We ran r2SCAN+rVV10 on Sc$_{2}$O$_{3}$(100) on HfO$_{2}$(001) [Pbca] and found that its work of separation is 1.90 J/m^2, its smallest cross-interface atomic separation is 2.01 Å and its interfacial dipole energy is -0.681 eV.

When P63/mmc WSe2(0001) on C2/m Al2O3(100) is calculated with r2SCAN+rVV10, the work of separation is 0.397 J/m^2, the smallest cross-interface atomic separation is 3.24 Å and the interfacial dipole energy is -0.107 eV.

When tetragonal MoO$_{2}$(100) on Pd(110), coincidence cell 3 is calculated with r2SCAN+rVV10, the work of separation is 1.47 J/m^2, the smallest cross-interface atomic separation is 2.01 Å and the Φ(film) − Φ(substrate) is 1.23 eV.

We ran r2SCAN+rVV10 on Im-3m K(111) on I4/mcm CuAl2(110) and found that its work of separation is 0.989 J/m^2, its smallest cross-interface atomic separation is 3.27 Å and its Φ(film) − Φ(substrate) is -2.26 eV.